Simulation summary

Compound, Case, Method, Remark, Vertical ionization energy [eV], Adiabatic ionization energy [eV], Vertical electron affinity [eV], Adiabatic electron affinity EA_ad [eV], Anion vertical electron detachment energy (VEDE) [eV]
gaseous [NbF5]2, name: niobium pentafluoride dimer, PBE0-D3(BJ)//ωB97X-D3(BJ), not checked against measurements, 14.25, 12.75, 2.32, 2.86, 3.85